Simulation summary

r²SCAN on HSE06 geometries predicts that W on Hf's site in monoclinic HfO2 (space group P21/c) (charge -1, spin 3/2, about C1 symmetry, nucleus: O with 3 Hf at 2.12 to 2.26 Å and 1 W at 2.22 Å, 2.22 Å from the atom with the most spin) has a nuclear quadrupole coupling constant of ¹⁷O of -1.04 MHz and a net unpaired spin inside the atomic Voronoi polyhedron of 0.079 electrons.
r²SCAN on HSE06 geometries predicts that interstitial Cu in alpha-quartz SiO2 (space group P3221) (charge +2, spin 1/2, about C1 symmetry, nucleus: O with 2 Si at 1.65 to 1.67 Å and 1 Cu at 2.23 Å, 2.23 Å from the atom with the most spin) (remark: the sign means little, as η is near 1) has a nuclear quadrupole coupling constant of ¹⁷O of 4.64 MHz.
r²SCAN on HSE06 geometries gives the point defect C_{O} in alpha-Al₂O₃ (space group R3̄c) (charge +1, spin 1/2, about C1 symmetry, nucleus: O with 1 C at 1.56 Å and 3 Al at 1.86 to 2.06 Å, 1.56 Å from the atom with the most spin) (remark: this charge is never the stable one) a nuclear quadrupole coupling constant of ¹⁷O of -8.57 MHz and a net unpaired spin inside the atomic Voronoi polyhedron of 0.032 electrons.